- Ag$_2$CuSn intermetallic (P4/mmm, tetragonal), neutral Cu vacancy (V$_\text{Cu}$), 32-atom cell, from the pure elements: optB88-vdW (remark: doubtful: it includes the strain energy of another functional's geometry) ΔE$_f$ -0.13 eV
- WTi$_2$SiC$_4$ (Pm, monoclinic), neutral interstitial Si (Si$_\text{i}$), 32-atom cell, from the pure elements: PBEsol ΔE$_f$ 0.40 eV